Simulation summary

tetragonal BiBrO in P4/nmm, -4.5% biaxial strain in the (001) plane by PBEsol+D3(BJ) (remark: doubtful) => hole mass (harmonic mean over directions) 1.339 m_e
rhombohedral LaLiO6Ti2 in R3 by vdW-DF-C09 => hole mass (harmonic mean over directions) 2.901 m_e
monoclinic CdCu2GeS3Se in Cm by SCAN+rVV10 => hole mass (harmonic mean over directions) 0.317 m_e
tetragonal Ac2O4Zn in I4/mmm, -1% biaxial strain in the (001) plane by AK13 => hole mass (harmonic mean over directions) 0.755 m_e
brookite TiO2 in Pbca, -0.75% biaxial strain in the (001) plane by GFN1-xTB (tight binding) => hole mass (harmonic mean over directions) 3.097 m_e, energy relative to the unstrained cell 0.937 meV/atom, mean in-plane stress, positive in tension -2.100 GPa; vs experimental value: unstrained TiO2 (anatase, I41/amd): hole mass = 0.8 m_e
trigonal Br2ClNa3 in P-3m1 by PBEsol => hole mass (harmonic mean over directions) 1.082 m_e, shear modulus (Hill average) 13.03 GPa, Young's modulus (Hill average) 32.83 GPa, elastic constant C11 39.18 GPa, elastic constant C12 13.30 GPa
tetragonal MoO8SiY2 in I-4 by HSE06 (remark: doubtful) => hole mass (harmonic mean over directions) 3.749 m_e
rhombohedral AlO6Sc3 in R3 by WC (remark: doubtful) => hole mass (harmonic mean over directions) 1.425 m_e
alpha-TeO2 in P41212, +3% biaxial strain in the (001) plane, other dimensions held by PBEsol => hole mass (harmonic mean over directions) 2.926 m_e, median energy of the optical transitions 5.451 eV, energy relative to the unstrained cell 6.286 meV/atom, mean in-plane stress, positive in tension 2.440 GPa
B2PN in Amm2 by mTASK => hole mass (harmonic mean over directions) 0.601 m_e, median energy of the optical transitions 5.642 eV
C10H12N2 in P21/c by r²SCAN+D3(BJ) => hole mass (harmonic mean over directions) 2.243 m_e
tetragonal ordered CsSrP0.5As0.5 in P4mm by r2SCAN => hole mass (harmonic mean over directions) 1.012 m_e
Sr3GeO5 in P-43m by LDA (remark: doubtful) => hole mass (harmonic mean over directions) 1.401 m_e
hexagonal SSeSn in P6_3mc by LDA+SOC => hole mass (harmonic mean over directions) 0.486 m_e
Se2S in P21, at 4 GPa by rev-vdW-DF2 => hole mass (harmonic mean over directions) 0.335 m_e
Ni2FeTaO6 in R3 by PBEsol => hole mass (harmonic mean over directions) 2.128 m_e, largest spin moment on one atom 3.696 μB